Computed values

crystal & system & theory & remark & result \\
\hline
single C atom inserted into amorphous TiN & in one cell, at the most stable site, with nearby atoms Ti 2.10, Ti 2.12, Ti 2.13, Ti 2.15, Ti 2.20, Ti 2.28 Å away, without zero-point energy & RPBE on rescaled r²SCAN geometries & not checked against measurements; a site's energy may be too low, if the glass itself settled; a most stable site has a host atom moved to another place, and a lower one may have been missed; a learned potential made the glass & E$_s$ at the most stable site per atom (diamond reference) -0.68 eV \\
single Cl atom inserted into amorphous Ti$_{35}$Al$_{15}$N$_{50}$ & mean over cells, without zero-point energy & RPBE on rescaled r²SCAN geometries & not checked against measurements; the glass itself settled at a site, which makes this unsure; a cell of the glass isn't fully settled; a most stable site has a host atom moved to another place, and a lower one may have been missed; a site's energy may be too low, if the glass itself settled; a learned potential made the glass & E$_{sol}$ (most stable site, per atom, vs. Cl$_2$ gas) -1.19 eV \\
single Cl atom inserted into amorphous W$_2$C & in one cell, at the most stable site, with nearby atoms W 2.36, W 2.37, W 2.45, W 2.50 Å away, without zero-point energy & RPBE on rescaled r²SCAN geometries & not checked against measurements; a most stable site has a host atom moved to another place, and a lower one may have been missed; a learned potential made the glass & E$_{sol}$ (most stable site, per atom, vs. Cl$_2$ gas) 2.15 eV \\
an extra F atom in amorphous Ta50C25N25 & in one cell, at the most stable site, with nearby atoms Ta 2.08, Ta 2.14, Ta 2.50, Ta 2.65 Å away, without zero-point energy & DFT (r2SCAN) & not checked against measurements; a learned potential made the glass & E$_{sol}$ (most stable site, per atom, vs. F$_2$ gas) -3.76 eV \\
single O atom inserted into amorphous Ta$_{50}$Si$_{20}$N$_{30}$ & in one cell, at the most stable site, with nearby atoms Ta 2.09, Ta 2.11, Ta 2.15, Ta 2.20 Å away, without zero-point energy & DFT (r2SCAN) & not checked against measurements; the glass itself settled at a site, which makes this unsure; a site's energy may be too low, if the glass itself settled; a most stable site has a host atom moved to another place, and a lower one may have been missed; a learned potential made the glass & incorporation energy per atom at the most stable site (triplet O$_2$ gas reference) -3.86 eV \\
single He atom inserted into amorphous Ta$_2$N & in one cell, at the most stable site, with nearby atoms Ta 2.20, N 2.23, N 2.40, N 2.49, Ta 2.78 Å away, without zero-point energy & RPBE on rescaled r²SCAN geometries & not checked against measurements; a learned potential made the glass & E$_{sol}$ per atom at the most stable site, He gas reference 1.32 eV \\
single C atom inserted into amorphous Mo$_2$C & in one cell, at the most stable site, with nearby atoms Mo 2.06, Mo 2.09, Mo 2.11, Mo 2.13, Mo 2.13, Mo 2.23 Å away, without zero-point energy & DFT (r2SCAN) & not checked against measurements; a learned potential made the glass & E$_s$ at the most stable site per atom (diamond reference) -0.57 eV \\